Computed values

Within hybrid DFT (HSE06), rhombohedral CsFeF6 in R-3m is found to have a net magnetic moment μ of 0.38 μ_B/atom.
orthorhombic HfRuGa2 in Cmcm was studied in PBEsol+DMFT, where its calculated Eg equals 0.00 eV.